Computed values

According to PBEsol, the (110) facet of C (space group Fd-3m) (6.3 Å film, hydrogen-capped) has an electron affinity of 1.01 eV.
At the PBEsol level, the (001) facet of In3GaBi4 (space group I-42m) (14.7 Å film) (remark: doubtful) shows a density of states within about 0.2 eV of the Fermi level of 0.259 states/eV per atom.